| Compound | Space group | Method | Formation energy [eV per atom] |
|---|---|---|---|
| Sc2FeZnC | P4/mmm | r²SCAN | -0.43 |